Simulation summary

trigonal In3P2As (P3m1, No. 156), neutral As monovacancy, 24-atom host supercell | HSE (remark: doubtful) | net spin moment of the cell 0.500 μB | largest spin moment on one atom 0.059 μB
TiSe2, 2D slab | RPBE | density of states within about 0.4 eV of the Fermi level 0.268 states/eV per atom
orthorhombic FeB4, (001) surface, slab thickness = 6.0 Å | DFT-LDA (remark: doubtful) | work function 5.69 eV
triclinic HfTaCN (P1, No. 1) | optB88-vdW | density of states within about 0.4 eV of the Fermi level 0.257 states/eV per atom
NaBi, (110)-cut slab, ≈14-Å-thick layer, film plane {100} in the underlying cubic frame, outermost Na exchanged for Cd | GGA-PBEsol | work function 4.26 eV
rhombohedral ordered In1.5Al0.5O3 (R3, No. 146), neutral In-on-Al antisite, 40-atom cell, μi = μi(pure element) | RPBE+D3 (remark: doubtful: it includes the strain energy of another functional's geometry) | formation energy 3.96 eV
hexagonal CrMo3C2N2 (P-6m2, No. 187), (11-20) surface, slab thickness = 7.1 Å | DFT-LDA (remark: doubtful) | computed band gap 0.00 eV
orthorhombic Bi2GeO5 (Cmc2_1, No. 36), neutral interstitial F atom, 32-atom host supercell | r²SCAN | net spin moment of the cell 1 μB | largest spin moment on one atom 0.257 μB